Simulation summary

We ran r²SCAN on zirconium platinum germanide (Zr2Pt9Ge) (P4/mmm, No. 123) and found that its number of electrons in occupied 4p states per Ge atom is 2.6 and its E_F-referenced center of mass of the occupied Ge 4p partial DOS is -5.39 eV.
When the Ti-Pt-Cu compound TiPtCu (I4mm, No. 107) is calculated with r²SCAN, the Ti 3d projected DOS at the Fermi level (states/eV per Ti atom) is 0.87, the Pt 5d projected DOS at the Fermi level (states/eV per Pt atom) is 0.18 and the Cu 3d projected DOS at the Fermi level (states/eV per Cu atom) is 0.044.
We ran r²SCAN+rVV10 on cesium silver uranium sulfide (Cs2AgU3S8) (Cm, No. 8) and found that its d_NN(Ag–S) is 2.58 angstrom, its d_NN(U–S) is 2.64 angstrom and its d_NN(Cs–S) is 3.43 angstrom.
When copper platinum rhodium oxide (CuPt2RhO6) (Cmmm, No. 65) is calculated with r²SCAN+U, the Im ε_inter at ħω = 3 eV is 10 and the Im ε_inter at ħω = 5 eV is 5.8.